Computed values

When Ni5Te2O12 (space group C2) is calculated with r2SCAN+U, the shortest Ni–O bond length is 1.86 Å and the shortest Te–O bond length is 1.91 Å.
When TiFeSi (space group P-62m) is calculated with r2SCAN, the shortest Fe–Si bond length is 2.33 Å and the shortest Ti–Si bond length is 2.56 Å.
When CsYPtTe3 (space group P2_1/m) is calculated with r2SCAN+rVV10, the shortest Pt–Te bond length is 2.64 Å, the shortest Y–Te bond length is 3.03 Å and the shortest Cs–Te bond length is 3.82 Å.
When ordered Mg0.5Zn0.5Pt (space group P4/mmm) is calculated with r2SCAN, the shortest Pt–Zn bond length is 2.65 Å and the shortest Mg–Pt bond length is 2.75 Å.
We ran r2SCAN on Y5Mg4Hf (space group P4/mmm) and found that its shortest Y–Mg bond length is 3.27 Å and its shortest Y–Hf bond length is 3.33 Å.
We ran r2SCAN on Sc2MgMnC (space group P4/mmm) and found that its shortest Mn–C bond length is 2.00 Å, its shortest Sc–C bond length is 2.31 Å and its shortest Sc–Mg bond length is 3.05 Å.
When C13H17N7O (space group P-1) is calculated with r2SCAN+rVV10, the shortest H–O bond length is 0.99 Å, the shortest H–N bond length is 1.01 Å, the shortest C–H bond length is 1.08 Å, the shortest C–N bond length is 1.32 Å, the shortest N–N distance is 1.37 Å and the shortest C–C distance is 1.39 Å.
When RbNi3(CO3)4 (space group R32) is calculated with r2SCAN+U, the shortest C–O bond length is 1.26 Å, the shortest Ni–O bond length is 1.98 Å and the shortest Rb–O bond length is 2.65 Å.
When Rb3CrS3 (space group P-1) is calculated with r2SCAN+rVV10, the shortest Cr–S bond length is 2.25 Å and the shortest Rb–S bond length is 3.18 Å.
We ran r2SCAN on Th2Ga (space group I4/mcm) and found that its shortest Ga–Ga distance is 2.92 Å and its shortest Th–Ga bond length is 3.20 Å.
When Mn3GeN (space group Pm-3m) is calculated with r2SCAN, the shortest Mn–N bond length is 2.00 Å and the shortest Mn–Ge bond length is 2.83 Å.
We ran r2SCAN+rVV10 on UGeTe4 (space group Cmc2_1) and found that its shortest Ge–Te bond length is 2.69 Å, its shortest Te–Te distance is 2.75 Å and its shortest U–Te bond length is 3.11 Å.
When La4SiSeS2 (space group P2/m) is calculated with r2SCAN+rVV10, the shortest La–S bond length is 2.97 Å, the shortest La–Si bond length is 2.99 Å and the shortest La–Se bond length is 3.05 Å.
When Tl2AcReO6 (space group C2/m) is calculated with r2SCAN, the shortest Re–O bond length is 1.87 Å, the shortest Ac–O bond length is 2.49 Å and the shortest Tl–O bond length is 2.80 Å.
When Ag15Al4Sn (space group P4/mmm) is calculated with r2SCAN, the shortest Ag–Al bond length is 2.84 Å, the shortest Ag–Ag distance is 2.85 Å and the shortest Ag–Sn bond length is 2.91 Å.
When Sr3Al (space group Pnma) is calculated with r2SCAN, the shortest Sr–Al bond length is 3.38 Å.